Computed values

Within PBEsol, MgCuZn₂ [Cmmm] (remark: doubtful: it relaxed to a cell whose proportions differ from the given one's by over 8%) is found to have a ρλ figure of merit for basal-plane transport of 7.180 10⁻¹⁶ Ω m² and a product of resistivity and electron mean free path along the c direction of 8.115 10⁻¹⁶ Ω m².
Within r²SCAN+D3(BJ), calcium diazenide [I4/mmm] is found to have a ρλ figure of merit for basal-plane transport of 13.55 10⁻¹⁶ Ω m² and a product of resistivity and electron mean free path along the c direction of 6.404 10⁻¹⁶ Ω m².
Y₃Au₂Zn [P4/mmm] was studied in PBEsol, where its ρλ figure of merit for basal-plane transport equals 13.31 10⁻¹⁶ Ω m², its product of resistivity and electron mean free path along the c direction equals 16.09 10⁻¹⁶ Ω m², its Poisson's ratio νH in the Hill approximation equals 0.313, its longitudinal acoustic velocity (polycrystalline average) equals 3.817 km s⁻¹, its polycrystalline shear wave velocity equals 1.990 km s⁻¹ and its elastic-constant Debye temperature TD equals 236.1 K.
ZrGa [P4/mmm] was studied in BEEF-vdW, where its ρλ figure of merit for basal-plane transport equals 7.968 10⁻¹⁶ Ω m² and its product of resistivity and electron mean free path along the c direction equals 15.15 10⁻¹⁶ Ω m².
Within r2SCAN, ScPt₂Ga [I-4m2] is found to have a ρλ figure of merit for basal-plane transport of 12.86 10⁻¹⁶ Ω m² and a product of resistivity and electron mean free path along the c direction of 18.42 10⁻¹⁶ Ω m².
Within r2SCAN, Zr₂N [R-3m] is found to have a ρλ figure of merit for basal-plane transport of 11.78 10⁻¹⁶ Ω m² and a product of resistivity and electron mean free path along the c direction of 8.549 10⁻¹⁶ Ω m².
TaAu₂Cu [P4mm] was studied in PBEsol, where its ρλ figure of merit for basal-plane transport equals 7.180 10⁻¹⁶ Ω m², its product of resistivity and electron mean free path along the c direction equals 15.32 10⁻¹⁶ Ω m², its Poisson's ratio νH in the Hill approximation equals 0.383, its longitudinal acoustic velocity (polycrystalline average) equals 3.850 km s⁻¹, its polycrystalline shear wave velocity equals 1.679 km s⁻¹ and its elastic-constant Debye temperature TD equals 225.5 K.
BaPtGa₂ [R-3m] was studied in r2SCAN, where its ρλ figure of merit for basal-plane transport equals 9.601 10⁻¹⁶ Ω m² and its product of resistivity and electron mean free path along the c direction equals 27.53 10⁻¹⁶ Ω m².